## InPdPtLa [No. 187]
PET-MAD-S 1.6 (machine-learned potential) results
formation energy per atom: -1.0 eV atom⁻¹

## YGeBi [Cmcm], (001) surface, 8.3 Å film
r²SCAN+rVV10+SOC results
calculated electronic band gap: 0.0 eV

## KSb2Se4 [P-1], neutral Sb vacancy (3-fold site), 28-atom cell
HSE06 results
calculated widest DOS gap near the Fermi level EF: 1.296 eV
calculated HOMO-LUMO energy gap ΔEHL: 0.000 eV

## Ba4LiSb3O12 [No. 229], Sr substituting for Ba (Sr_Ba), 1/8 substitution
MACE-MPA-0+D3(BJ) (machine-learned potential) results
substitution energy: 0.0 eV

## MgTl2SnTe4 [I-42m], Ga substituting for Sn, 1 in 4
r²SCAN+SOC results
remark: doubtful: it includes the strain energy of another functional's geometry
substitution energy: 0.2 eV

## AgSr2GeSi2 [No. 69], neutral vacancy on the Sr sublattice (V_Sr) (next to 2 Ag, 2 Ge and 8 Si), 24-atom supercell, elemental reference states
LDA results
remark: doubtful: it includes the strain energy of another functional's geometry
defect formation enthalpy ΔHf: 3.9 eV

## WCr4 [I4/m], (110) surface, 4.6 Å film
r2SCAN results
height difference between the highest and lowest nuclei in the film: 3.359 angstrom

## Co3Si [No. 194], Mg substituting for Si (Mg_Si), 1/6 substitution
HSE06 results
remark: doubtful: it includes the strain energy of another functional's geometry
substitution energy: -8.8 eV